Simulation summary

We ran DFT (r2SCAN) on AgPt2Se4 in Fd-3m, no. 227 and found that its reflectivity (450 nm) is 43 %, its reflectivity (550 nm) is 39 %, its reflectivity (633 nm) is 41 % and its reflectivity (650 nm) is 42 %.
When Sc6Pd5Sb in Cmmm, no. 65 is calculated with DFT (r2SCAN), the reflectivity (450 nm) is 28 %, the reflectivity (550 nm) is 37 %, the reflectivity (633 nm) is 47 % and the reflectivity (650 nm) is 49 %.
We ran DFT (r2SCAN) on RaTc2P2 in I4/mmm, no. 139 and found that its reflectivity (450 nm) is 31 %, its reflectivity (550 nm) is 39 %, its reflectivity (633 nm) is 47 % and its reflectivity (650 nm) is 48 %.
When Be4B in P4/nmm is calculated with DFT (r2SCAN), the reflectivity (450 nm) is 36 %, the reflectivity (550 nm) is 37 %, the reflectivity (633 nm) is 53 % and the reflectivity (650 nm) is 55 %.
We ran DFT (r2SCAN) on SrPdCu2Si in Imm2, no. 44 and found that its reflectivity (450 nm) is 52 %, its reflectivity (550 nm) is 54 %, its reflectivity (633 nm) is 56 % and its reflectivity (650 nm) is 57 %.
We ran DFT (r2SCAN) on Sr2Rh3CuSb4 in P-4m2 and found that its reflectivity (450 nm) is 34 %, its reflectivity (550 nm) is 44 %, its reflectivity (633 nm) is 53 % and its reflectivity (650 nm) is 56 %.
When Hf3Po2 in I4/mmm, no. 139 is calculated with r2SCAN+rVV10, the reflectivity (450 nm) is 42 %, the reflectivity (550 nm) is 40 %, the reflectivity (633 nm) is 38 % and the reflectivity (650 nm) is 39 %.
When Y3BiTe2 in Immm, no. 71 is calculated with r2SCAN+rVV10, the reflectivity (450 nm) is 30 %, the reflectivity (550 nm) is 26 %, the reflectivity (633 nm) is 22 % and the reflectivity (650 nm) is 21 %.
We ran DFT (r2SCAN) on SrCaMg2 in P4/mmm and found that its reflectivity (450 nm) is 60 %, its reflectivity (550 nm) is 59 %, its reflectivity (633 nm) is 58 % and its reflectivity (650 nm) is 58 %.
When La2MnGa6 in Fm-3m, no. 225 is calculated with DFT (r2SCAN), the reflectivity (450 nm) is 60 %, the reflectivity (550 nm) is 54 %, the reflectivity (633 nm) is 57 % and the reflectivity (650 nm) is 58 %.
When BaPt3P3 in Pm-3n, no. 223 is calculated with DFT (r2SCAN), the reflectivity (450 nm) is 61 %, the reflectivity (550 nm) is 72 %, the reflectivity (633 nm) is 61 % and the reflectivity (650 nm) is 60 %.
We ran DFT (r2SCAN) on Y2AgZn5 in Cmcm, no. 63 and found that its reflectivity (450 nm) is 50 %, its reflectivity (550 nm) is 60 %, its reflectivity (633 nm) is 69 % and its reflectivity (650 nm) is 70 %.
We ran DFT (r2SCAN) on W2IrB2 in Immm and found that its reflectivity (450 nm) is 56 %, its reflectivity (550 nm) is 58 %, its reflectivity (633 nm) is 60 % and its reflectivity (650 nm) is 60 %.
We ran DFT (r2SCAN) on Y2Cu2P3 in C2/m, no. 12 and found that its reflectivity (450 nm) is 42 %, its reflectivity (550 nm) is 46 %, its reflectivity (633 nm) is 45 % and its reflectivity (650 nm) is 45 %.
When Ti2NiSb in P21/m, no. 11 is calculated with DFT (r2SCAN), the reflectivity (450 nm) is 49 %, the reflectivity (550 nm) is 51 %, the reflectivity (633 nm) is 51 % and the reflectivity (650 nm) is 51 %.
When La2Pd7Al12 in P-6 is calculated with DFT (r2SCAN), the reflectivity (450 nm) is 48 %, the reflectivity (550 nm) is 51 %, the reflectivity (633 nm) is 53 % and the reflectivity (650 nm) is 53 %.
We ran DFT (r2SCAN) on CePd2Zn3 in P6/mmm and found that its reflectivity (450 nm) is 43 %, its reflectivity (550 nm) is 57 %, its reflectivity (633 nm) is 63 % and its reflectivity (650 nm) is 64 %.
We ran DFT (r2SCAN) on Hf2MoRu in P4/mmm and found that its reflectivity (450 nm) is 48 %, its reflectivity (550 nm) is 53 %, its reflectivity (633 nm) is 51 % and its reflectivity (650 nm) is 51 %.
When SrGaSn2 in C2/c, no. 15 is calculated with DFT (r2SCAN), the reflectivity (450 nm) is 63 %, the reflectivity (550 nm) is 62 %, the reflectivity (633 nm) is 60 % and the reflectivity (650 nm) is 60 %.
We ran DFT (r2SCAN) on Ti5WRu6 in Immm, no. 71 and found that its reflectivity (450 nm) is 64 %, its reflectivity (550 nm) is 59 %, its reflectivity (633 nm) is 57 % and its reflectivity (650 nm) is 56 %.
When Sc4OsCu2Ga in R-3m, no. 166 is calculated with DFT (r2SCAN), the reflectivity (450 nm) is 47 %, the reflectivity (550 nm) is 43 %, the reflectivity (633 nm) is 37 % and the reflectivity (650 nm) is 36 %.
We ran DFT (r2SCAN) on ZrNbNi6 in P-6m2, no. 187 and found that its reflectivity (450 nm) is 63 %, its reflectivity (550 nm) is 65 %, its reflectivity (633 nm) is 62 % and its reflectivity (650 nm) is 61 %.
When ZrCo2GaAl4 in I4/mmm, no. 139 is calculated with DFT (r2SCAN), the reflectivity (450 nm) is 46 %, the reflectivity (550 nm) is 48 %, the reflectivity (633 nm) is 49 % and the reflectivity (650 nm) is 50 %.
We ran DFT (r2SCAN) on NiCu5Zn6 in Immm, no. 71 and found that its reflectivity (450 nm) is 33 %, its reflectivity (550 nm) is 73 %, its reflectivity (633 nm) is 80 % and its reflectivity (650 nm) is 81 %.